DFT results

[PET-MAD-S 1.6 (machine-learned potential)] barium magnesium tetrafluoride (BaMgF₄) (Pmn2₁) (remark: doubtful: it relaxed to a cell whose proportions differ from the given one's by over 8%): formation energy = -3.84 eV/atom
[PET-OMat-S (machine-learned potential)] caesium (Cs) (Im3̄m): elastic constant C11 = -4.89 GPa, elastic constant C12 = 3.92 GPa, elastic constant C44 = 1.52 GPa [experiment: C11 = 2.47 GPa (bcc), C12 = 2.06 GPa (cubic, single crystal, 78 K), C44 = 1.48 GPa (bcc, single crystal, 78 K)]
[PET-OMat-S (machine-learned potential)] La2RuAlO6 (P4/mmm), at 4 GPa: volume = 11.6 Å³/atom
[revTPSS] ordered TiNiGe₀.₅Si₀.₅ (Pmn2₁) (remark: doubtful: it includes the strain energy of another functional's geometry): formation energy = -0.84 eV/atom
[LDA] ordered AlP₀.₂₅As₀.₂₅Sb₀.₅ (Ama2): theoretical band gap = 0.82 eV
[PBE] MnCu₅ (P2/m): magnetic moment = 0.60 μB/atom
[AM05+SOC] Laves phase CsBi₂, at the lattice parameters of RbBi₂ (remark: doubtful: the k-mesh, or the interpolation on it, may be too coarse): density of states within about 0.2 eV of the Fermi level = 0.537 states/eV per atom
[r2SCAN] In4PAs3 (P-43m), -0.8% uniaxial strain along [111]: volume = 27.7 Å³/atom
[LDA] Ti6GaBSb (P-6), at 16 GPa: volume = 13.9 Å³/atom
[PBEsol] Fe₇Co₄Ni₃ (Pm), strained +1.5% in shear between [001] and [010]: density of states within about 0.4 eV of the Fermi level = 1.127 states/eV per atom, spin polarisation near the Fermi level = -28.05 %, largest spin moment on one atom = 2.529 μB, energy relative to the unstrained cell = 0.987 meV/atom, shear stress = 1.954 GPa
[PBEsol] Ba₂TiSnO₆ (P4/mmm): volume = 13.4 Å³/atom
[WC] ordered InP₀.₂₅Sb₀.₇₅ (P4̄m2): shear modulus (Hill average) = 22.19 GPa, Young's modulus (Hill average) = 57.55 GPa, elastic constant C11 = 81.60 GPa, elastic constant C12 = 23.91 GPa, elastic constant C13 = 36.97 GPa, elastic constant C33 = 66.02 GPa
[PBE] GeSiCSn (Pmm2): formation energy = 0.43 eV/atom
[PET-OMat-S (machine-learned potential)] Ru₃Mo₂NiCu₂ (C222): lowest optical phonon at the zone centre (negative if imaginary) = 26.12 cm⁻¹
[PET-OMAD-S (machine-learned potential)] In₂B₃N₅ (R3m): elastic constant C11 = 212.6 GPa, elastic constant C12 = 196.6 GPa, elastic constant C13 = 145.2 GPa, elastic constant C33 = 524.3 GPa, elastic constant C44 = -107.2 GPa
[LDA] VSnS₄ (P3̄m1), at the lattice parameters of VSnSe₄: density of states within about 0.4 eV of the Fermi level = 0.512 states/eV per atom, spin polarisation near the Fermi level = 83.26 %, largest spin moment on one atom = 1.525 μB
[LDA] H₄NF (P6₃mc): electron effective mass = 0.58 m_e
[PBEsol] La₃TiSc₂O₉ (Cmmm): theoretical band gap = 0.00 eV
[PBEsol] wurtzite aluminium antimonide: density = 4.212 g/cm³, mean distance to the nearest neighbour = 2.668 Å, lattice constant a = 4.349 Å, lattice constant c = 7.160 Å, mean distance from the Sb site to its 4 nearest neighbours = 2.671 Å [experiment: AlSb (zincblende, F-43m): density = 4.29 g/cm³ (300 K)]
[PBE] Ta₂NbN₃ (P6̄), ε_biax = -2.25% in the (101̄0) plane, all other strains zero: energy relative to the unstrained cell = 28.36 meV/atom, mean in-plane stress, positive in tension = -18.11 GPa
[LDA] CsTlBr3 (Fm-3m), on the lattice of CsTlCl3 (remark: doubtful): density of states within about 0.4 eV of the Fermi level = 0.171 states/eV per atom
[PBEsol] ordered Si₀.₀₆₂₅Ge₀.₉₃₇₅ (P3m1), under biaxial strain of +1% in the (0001) plane: lattice constant a = 4.044 Å, lattice constant c = 26.12 Å, density = 5.016 g/cm³, mean distance to the nearest neighbour = 2.458 Å, shortest distance from Si to its first shell of neighbours = 2.429 Å, longest distance from Si to its first shell of neighbours = 2.454 Å
[vdW-DF-cx] ordered AlP₀.₂As₀.₈ (R3m), under biaxial strain of +1% in the (0001) plane: theoretical band gap = 1.44 eV
[vdW-DF-cx] ordered W₀.₅Mo₀.₅N (C2/m), uniaxially strained by +1.6% along [010]: density of states within about 0.4 eV of the Fermi level = 0.445 states/eV per atom
[PBEsol] NiCu₈Pt₃ (I4̄m2): density = 12.97 g/cm³, mean distance to the nearest neighbour = 2.575 Å, lattice constant a = 3.692 Å, lattice constant c = 21.66 Å, mean distance from the Pt site to its first shell of neighbours = 2.701 Å
[PBE] ZrTi₂MoN₄ (R3m), pressure: 3 GPa: volume = 10.2 Å³/atom
[PBEsol] Ba2SrPb3O9 (Cmmm): volume = 15.5 Å³/atom
[LDA] SnSiO4 (C2): electron effective mass = 0.59 m_e
[r2SCAN] fluorite-type Al₂Cu (Fm3̄m), under biaxial strain of -3% in the (001) plane: lowest optical phonon at the zone centre (negative if imaginary) = 262.3 cm⁻¹
[PBE] TaWS4, sheet, +2.4% biaxial strain in its plane: mean distance to the nearest neighbour = 2.452 Å, height between the outermost atoms = 3.083 Å, shortest distance from Ta to its first shell of neighbours = 2.476 Å, longest distance from Ta to its first shell of neighbours = 2.503 Å
[PBE] In₄NPAs₂ (Pm), uniaxially strained by +2.4% along [010]: lattice constant a = 6.725 Å, lattice constant b = 4.215 Å, lattice constant c = 7.108 Å, density = 5.391 g/cm³, mean distance to the nearest neighbour = 2.423 Å, shortest distance from In to its first shell of neighbours = 2.206 Å
[r2SCAN] PbCdS₂ (I4/mcm), pressure: 3 GPa: change in volume = -4.542 %